| crystal | symmetry | functional | remark | mean electron mass [electron masses] |
|---|---|---|---|---|
| K2VCl3F | Immm | r2SCAN+rVV10 | not the ground state; doubtful | 0.99 |